- GaAs in F-43m, Mg on Ga's site at the As core of the 30° Shockley partial, Burgers vector 1/6⟨112⟩, line along ⟨110⟩, glide plane (111), core structure: glide set, with its core atoms paired along the line, one defect per 16.0 Å of line: r2SCAN nearest-neighbor distance of Mg at the dislocation core, charge state -1 2.56 Å, Löwdin charge on Mg at the dislocation core in charge state -1 1.43 e, separation between the most favourable binding site and the centre of the dislocation core in charge state -1 2.3 Å, excess Voronoi volume, in the undecorated dislocation core, of the lowest-energy site for defect charge -1 8.0 %
- α-cristobalite SiO2(101) with 4.9 single silanols per nm², gain peak (mostly the symmetric C-H stretch of CH3 bonded to O) in the infrared difference spectrum (after less before, reacting groups only, field normal to the surface, 20 cm-1 line width) of the step O-H* + Hf(OMe)4 → O-Hf(OMe)3* + MeOH, 1.6 nm² cell: r2SCAN+rVV10 (remark: such values missed their lab check in r2SCAN+rVV10; the product may have lower forms) harmonic normal-mode frequency 2983 cm-1
- a-InGaZnO<sub>4</sub> at a low density of 5.24 g/cm³, H atom (neighbours Ga at 1.65 Å (which has 4 O), Zn at 1.72 Å (3 O); nearest O at 2.76 and 2.77 Å) at an O vacancy holding one H (charge -1; as H on metal; the missing O was bonded to 1 In, 1 Ga and 1 Zn; nearest metals Ga at 1.7 Å, Zn at 1.9 Å, Zn at 2.9 Å, In at 3.2 Å and In at 3.6 Å): LAK on r2SCAN geometries (remark: such values missed their lab check, which had only other elements; a learned potential made the glass; it may ionize in a larger cell; metals trap two of the electrons, and in HSE06 such forms are almost never as stable as charge +1) ²H NMR quadrupolar coupling parameter C_Q 0.087 MHz, electric field gradient asymmetry parameter 0.10
- monoclinic (P21/c) ZrO2 with Ce on 6.25% of the cation sites, stress-free, one quasi-random Zr30Ce2O64 cell: r2SCAN+rVV10 (remark: not checked against measurements) calculated E<sub>gap</sub> (counting any defect levels) 2.5 eV
- dissociative attachment (e + Si(OH) → OH⁻ + Si, gas phase): r2SCAN-D4//ωB97X-D3(BJ) (remark: not checked against measurements) thermodynamic energy threshold E<sub>thr</sub> at 0 K 3.36 eV
- thermal ALD of Ru on Ru(0001) from Ru(Me-amd)2(CO)2, then O2, then NH3, doses: 10 Pa for 2 s then 100 Pa for 10 s then 100 Pa for 10 s, with 5 s purges, Me-amd: N,N'-dimethylacetamidinate: a mean-field microkinetic model on RPBE//rev-vdW-DF2 (worse than guessing on published processes) (remark: this model missed its lab check; the model has no sink for the precursor's carbon, so any that stays limits growth; etching; that may be false, as this functional puts deposition too far uphill; etching may be this functional's error) net growth per cycle of ruthenium at a deposition temperature of 400 °C -1.2 atoms/nm²
- an interstitial O2 molecule in amorphous In-Zn oxide (In:Zn = 1:5), mean over sites beside voids: HSE06 (remark: a learned potential made the glass; not checked against measurements, and a related check on crystals missed; the sites that gave a value needn't be typical) effective correlation energy U_eff 0.65 eV
- clean (111) surface of Ir, reaction Si2H6 → SiH3* + SiH3* (dissociative adsorption), 1.02 nm² cell: r2SCAN+rVV10 (remark: this method missed its lab check on barriers; no saddle was found) energy barrier measured from the start of the path 0.00 eV